compound  symmetry  case  method  result
Zr2CdC  P63/mmc  -  optB86b-vdW  N(E) within ~0.2 eV of EF 0.698 states/eV per atom
TeBr3  Cm  at 2 GPa  HSE06+D3  maximum distance from Br to its first-shell neighbors 2.824 angstrom; ΔV/V -15.82 %
Ta3WCo2  Fmm2  +1.5% biaxial strain in the (001) plane, other dimensions held  MACE-MPA-0 (machine-learned potential)  softest optical mode frequency at q = 0 (negative if unstable) 67.05 cm^-1
NaCuC2  P4/mmm  +1% biaxial strain in the (110) plane  GGA-PBEsol  cell volume per atom 17.2 Å³ per atom